Calculated properties

Al3N2As (space group I-4m2, #119), +0.75% biaxial strain in the (001) plane by DFT-r2SCAN -> lowest optical phonon at the zone centre (negative if imaginary) 149.9 cm⁻¹
CaInI3 (space group P21/m, #11) by rVV10 -> formation energy -1.48 eV/atom
TiRh4Al5 (space group P4/mmm, #123) by SCAN -> density of states within about 0.2 eV of the Fermi level 0.319 states/eV per atom
YSc2AlC (space group P4/mmm, #123) by DFT-HSE06 -> calculated band gap 0.00 eV
HfCu2 (space group I4/mmm, #139), on the lattice of HfAu2 by DFT-PBEsol -> density of states within about 0.2 eV of the Fermi level 0.596 states/eV per atom, mean Fermi velocity 2.659 10⁵ m/s
Ga3AlTeSe3 (space group P3m1, #156), +1.5% biaxial strain in the (0001) plane, other dimensions held by rev-vdW-DF2 -> calculated smallest direct gap 0.175 eV
K2HgF6 (space group Fm-3m) by DFT-r2SCAN -> formation energy -1.90 eV/atom
Zr2CrMnCo2 (space group Cmcm), +3% biaxial strain in the (100) plane, other dimensions held by HSEsol -> net magnetic moment 1.16 μB/atom